DFT results

Mg on In's site near the interface of amorphous HfO2 on amorphous In3GaZn2O8, 3.2 Å into the amorphous In3GaZn2O8 from interface 1 by DFT (r2SCAN) (remark: one site in one model; the glass itself may hold the carrier; the same calculation in HSE06 missed its lab check) → transition level above valence band of amorphous In3GaZn2O8 (+1/-1) 0.14 eV
O vacancy whose neighbors include 2 N in place of 2 O, near the interface of a-Al2O3 on a-In3GaZn2O8, 0.4 Å deep in a-In3GaZn2O8, measured from interface 1 by hybrid DFT (HSE06) (remark: one site in one model; a metastable level; the glass itself may hold the carrier; an unsure charge correction; this method missed its lab check) → transition level above valence band of amorphous In3GaZn2O8 (+4/+3) 2.17 eV